Q: What does r2SCAN give for hexagonal ErGa₂ (P6/mmm)?
A: The absorption cross section per unit volume of a small sphere in water from 400 to 700 nm is 13 μm²/μm³ and the absorption cross section per unit volume of a small sphere in water from 700 to 1350 nm is 7.5 μm²/μm³.